First-principles data

According to r²SCAN, Co2Fe2Ge (space group R-3m) has an E_AFM − E_FM at the same geometry of 149.1 meV per magnetic atom, a Δ(E_AFM − E_FM) per +1% volumetric strain of -1.98 meV per magnetic atom, an excess volume ΔV/V of the FM configuration over the antiparallel configuration of -1.18 % and a local moment size ratio m_FM/m_AFM of 0.99. At the r²SCAN level, TbCo3B2 (space group P6/mmm) (remark: 4f moments left out) shows an E_AFM − E_FM at the same geometry of -17.2 meV per magnetic atom, a Δ(E_AFM − E_FM) per +1% volumetric strain of -1.06 meV per magnetic atom, a local moment size ratio m_FM/m_AFM of 0.67 and an excess volume ΔV/V of the FM configuration over the antiparallel configuration of -0.37 %. According to PBE, FeMnAs (space group P4/nmm) has an E_AFM − E_FM at the same geometry of -135.1 meV per magnetic atom, a Δ(E_AFM − E_FM) per +1% volumetric strain of 2.56 meV per magnetic atom, an excess volume ΔV/V of the FM configuration over the antiparallel configuration of 0.83 % and a local moment size ratio m_FM/m_AFM of 1.07. At the r²SCAN+U level, lithium chromium titanium oxide (space group P-4m2) shows an E_AFM − E_FM at the same geometry of -33.7 meV per magnetic atom, a Δ(E_AFM − E_FM) per +1% volumetric strain of 3.67 meV per magnetic atom, an excess volume ΔV/V of the FM configuration over the antiparallel configuration of 0.59 %, a local moment size ratio m_FM/m_AFM of 1.02, a relative reduction in E_FM − E_AFM at ΔV/V = +1% of 10.9 % and an energy difference E_FM − E_AFM at the same geometry of 34 meV per magnetic atom. According to r²SCAN, Al3FeZr2 (space group R-3m) has an E_AFM − E_FM at the same geometry of 28.3 meV per magnetic atom, a Δ(E_AFM − E_FM) per +1% volumetric strain of -0.34 meV per magnetic atom, an excess volume ΔV/V of the FM configuration over the antiparallel configuration of -0.04 % and a local moment size ratio m_FM/m_AFM of 1.11. At the r²SCAN+U level, Os2MnCa4LiO12 (space group P21/c) shows an E_AFM − E_FM at the same geometry of -31.2 meV per magnetic atom, a Δ(E_AFM − E_FM) per +1% volumetric strain of 1.06 meV per magnetic atom, an excess volume ΔV/V of the FM configuration over the antiparallel configuration of 0.19 % and a local moment size ratio m_FM/m_AFM of 1.03. According to r²SCAN+U, CoTl2F4 (space group C2/m) has an E_AFM − E_FM at the same geometry of -31.7 meV per magnetic atom, a Δ(E_AFM − E_FM) per +1% volumetric strain of 0.54 meV per magnetic atom, a local moment size ratio m_FM/m_AFM of 1.01 and an excess volume ΔV/V of the FM configuration over the antiparallel configuration of 0.18 %. According to r²SCAN, RhFe2Si (space group R-3m) has an E_AFM − E_FM at the same geometry of 154.9 meV per magnetic atom, a Δ(E_AFM − E_FM) per +1% volumetric strain of -4.36 meV per magnetic atom, an excess volume ΔV/V of the FM configuration over the antiparallel configuration of -1.44 % and a local moment size ratio m_FM/m_AFM of 1.04. At the r²SCAN+U level, Ni4KF12 (space group R-3) shows an E_AFM − E_FM at the same geometry of 39.7 meV per magnetic atom, a Δ(E_AFM − E_FM) per +1% volumetric strain of 0.63 meV per magnetic atom, an excess volume ΔV/V of the FM configuration over the antiparallel configuration of 0.41 % and a local moment size ratio m_FM/m_AFM of 1.03. According to r²SCAN, PdCo (space group R-3m) has an E_AFM − E_FM at the same geometry of 100.6 meV per magnetic atom, a Δ(E_AFM − E_FM) per +1% volumetric strain of -4.50 meV per magnetic atom, an excess volume ΔV/V of the FM configuration over the antiparallel configuration of -1.43 % and a local moment size ratio m_FM/m_AFM of 1.12. According to r²SCAN, Co2Sc (space group Fd-3m) has an E_AFM − E_FM at the same geometry of 91.4 meV per magnetic atom, a Δ(E_AFM − E_FM) per +1% volumetric strain of 0.89 meV per magnetic atom, an excess volume ΔV/V of the FM configuration over the antiparallel configuration of 0.50 % and a local moment size ratio m_FM/m_AFM of 1.15. According to r²SCAN+U, CrNiAc2O6 (space group I4/m) has an E_AFM − E_FM at the same geometry of 17.0 meV per magnetic atom, a Δ(E_AFM − E_FM) per +1% volumetric strain of -0.22 meV per magnetic atom, an excess volume ΔV/V of the FM configuration over the antiparallel configuration of -0.03 % and a local moment size ratio m_FM/m_AFM of 1.02. At the r²SCAN+U level, MoF3 (space group Pm-3m) shows an E_AFM − E_FM at the same geometry of -92.6 meV per magnetic atom, a Δ(E_AFM − E_FM) per +1% volumetric strain of 4.08 meV per magnetic atom, a local moment size ratio m_FM/m_AFM of 1.01, an excess volume ΔV/V of the FM configuration over the antiparallel configuration of 0.89 %, a relative reduction in E_FM − E_AFM at ΔV/V = +1% of 4.4 % and an energy difference E_FM − E_AFM at the same geometry of 93 meV per magnetic atom. According to r²SCAN+U, VNiNa2Cl6 (space group R3) has an E_AFM − E_FM at the same geometry of -17.9 meV per magnetic atom, a Δ(E_AFM − E_FM) per +1% volumetric strain of 1.26 meV per magnetic atom, an excess volume ΔV/V of the FM configuration over the antiparallel configuration of 0.44 %, a local moment size ratio m_FM/m_AFM of 1.02, an absolute change in E_AFM − E_FM at ΔV/V = +1% of 1.26 meV per magnetic atom and an abs(ΔV/V) required for degeneracy of the parallel and antiparallel spin configurations of 13.3 %. At the r²SCAN+U level, clinopyroxene LiGe2VO6 shows an E_AFM − E_FM at the same geometry of -11.4 meV per magnetic atom, a Δ(E_AFM − E_FM) per +1% volumetric strain of 1.86 meV per magnetic atom, an excess volume ΔV/V of the FM configuration over the antiparallel configuration of 0.26 %, a local moment size ratio m_FM/m_AFM of 1.01, an absolute change in E_AFM − E_FM at ΔV/V = +1% of 1.86 meV per magnetic atom and an abs(ΔV/V) required for degeneracy of the parallel and antiparallel spin configurations of 4.7 %. At the r²SCAN+U level, V2O3F (space group Amm2) shows an E_AFM − E_FM at the same geometry of 20.4 meV per magnetic atom, a Δ(E_AFM − E_FM) per +1% volumetric strain of -0.43 meV per magnetic atom, an excess volume ΔV/V of the FM configuration over the antiparallel configuration of -0.14 % and a local moment size ratio m_FM/m_AFM of 1.03.